At the DFT-LDA level, InAl4Sb3As2 in I-4m2 shows a transverse sound velocity vt of the polycrystalline aggregate of 2.624 km/s and an elastic Debye temperature θD of 289.6 K. According to GGA-PBEsol, Al3As2Sb in I-4m2 has a transverse sound velocity vt of the polycrystalline aggregate of 2.989 km/s and an elastic Debye temperature θD of 339.0 K. According to revPBE0, Mg2SiGeO6 in C2/m has a transverse sound velocity vt of the polycrystalline aggregate of 4.417 km/s and an elastic Debye temperature θD of 714.0 K. At the GGA-PBEsol level, Ag3ScIn2Te6 in C2 shows a transverse sound velocity vt of the polycrystalline aggregate of 1.322 km/s and an elastic Debye temperature θD of 139.0 K.